First-principles data

DFT-PBEsol run on C1 N3 Ti4 (space group Cmmm), neutral Ti vacancy (next to 1 C and 5 N), 32-atom cell, from the pure elements finished: formation energy = 4.60 eV
PET-OMat-S (machine-learned potential) run on Si1 Sn1 (space group Ama2), neutral Sn vacancy (next to 2 Si and 2 Sn), 48-atom cell, Sn-rich finished: formation energy = 0.27 eV
LAK run on As1 Si1 Ta1 (space group P4/nmm), neutral Si antisite on the Ta site, 24-atom cell, from the pure elements (remark: doubtful: it includes the strain energy of another functional's geometry) finished: formation energy = 5.04 eV
DFT-PBE run on Ga3 In1 N4 (space group Amm2), neutral In vacancy, under -0.5% of biaxial strain in the (010) plane ({110} on the underlying cubic axes), 32-atom cell, from the pure elements finished: formation energy = 5.28 eV
PET-OMat-S+D3(BJ) (machine-learned potential) run on Hf1 S4 Sn1 (space group Imma), neutral interstitial H, 24-atom cell, from the pure elements finished: formation energy = -0.03 eV
PET-OMat-S (machine-learned potential) run on Cd1 Hg1 Te6 Zn4 (space group P3m1), neutral Zn antisite on the Te site (site 5 of 6), 36-atom cell, from the pure elements finished: formation energy = 2.06 eV
PBE+D3(BJ) run on Mo4 S1 Se7 (space group Pm), neutral Se antisite on the Mo site (site 1 of 4), 24-atom cell, from the pure elements finished: formation energy = 5.27 eV
MACE-MPA-0 (machine-learned potential) run on Mg2Hg3STe4 (space group Cm), neutral Mg vacancy (next to 4 Te), 30-atom cell, from the pure elements finished: formation energy = 2.25 eV
PET-OMat-S (machine-learned potential) run on Al2 Ga1 In3 N6 (space group Cm), neutral Al vacancy, 36-atom cell, from the pure elements finished: formation energy = 8.35 eV
PET-OMat-S (machine-learned potential) run on Hf3 N5 Zr2 (space group R-3m), neutral N vacancy (site 1 of 3), 30-atom cell, from the pure elements finished: formation energy = 3.39 eV
DFT (LDA) run on CuAl5 (space group P-3m1), neutral Al vacancy (site 2 of 5), 48-atom cell, Al-rich (remark: doubtful: it includes the strain energy of another functional's geometry) finished: formation energy = 1.05 eV
DFT (LDA) run on Ge1 Si9 (space group Cm), neutral Ge antisite on the Si site (site 7 of 9), 30-atom cell, Si-rich (remark: doubtful: it includes the strain energy of another functional's geometry) finished: formation energy = -0.14 eV
DFT-PBE run on Te4 Ti1 Zn1 (space group P2/m), neutral Ti vacancy, 24-atom cell, from the pure elements (remark: doubtful: it includes the strain energy of another functional's geometry) finished: formation energy = 2.66 eV
rSCAN run on Ge1 Si1 Ti2 Y2 (space group P4mm), neutral Si vacancy, 24-atom cell, from the pure elements (remark: doubtful: it includes the strain energy of another functional's geometry) finished: formation energy = 3.39 eV
PW91 run on As3 Ga4 P1 (space group P-43m), neutral interstitial H, 32-atom cell, from the pure elements finished: formation energy = 1.59 eV
MACE-MPA-0 (machine-learned potential) run on Co3 Ir1 Si4 (space group R3), neutral Si antisite on the Ir site, 32-atom cell, from the pure elements finished: formation energy = 3.32 eV
DFT (r2SCAN) run on Mo2RuN3 (space group Cc), neutral N vacancy (next to 5 Mo and 1 Ru), 36-atom cell, from the pure elements finished: formation energy = 1.60 eV
DFT-PBEsol run on ZrO2 (space group Pca21), neutral Zr vacancy, 24-atom cell, O-rich finished: formation energy = 5.60 eV
PBE+D4 run on Ga4Te3Se (space group P3m1), neutral Li interstitial, under +2.25% of biaxial strain in the (0001) plane, 32-atom cell, from the pure elements (remark: doubtful: it includes the strain energy of another functional's geometry) finished: formation energy = -0.48 eV
r²SCAN+D3(BJ)-ATM run on InGa3Sb3As (space group Amm2), neutral Cu interstitial, 32-atom cell, from the pure elements finished: formation energy = 1.44 eV
DFT (r2SCAN) run on Ag1 La1 Sb2 (space group P4/nmm), neutral Sb vacancy (4-fold site), 32-atom cell, from the pure elements finished: formation energy = 2.09 eV
GFN1-xTB (tight binding) run on body-centered cubic columbium, neutral lattice vacancy, 32-atom cell, from the pure elements finished: formation energy = 0.59 eV [lab value: Nb (bcc, Im-3m): vacancy formation energy = 2.5 eV]
DFT-PBE run on Al2SeS (space group Pmn21), neutral Se-on-S antisite, 32-atom cell, from the pure elements finished: formation energy = 0.42 eV
DFT-PBEsol run on Al1 As7 Ga6 (space group Cm), neutral As vacancy (site 6 of 7), 42-atom cell, from the pure elements finished: formation energy = 3.10 eV